We ran r2SCAN meta-GGA on Y₂Cu₃ (space group Cmcm) and found that its total magnetic moment per atom is 0.0 Bohr magnetons per atom.

We ran r2SCAN meta-GGA on SrNbO₂ (space group P-1) and found that its total magnetic moment per atom is 0.0 Bohr magnetons per atom.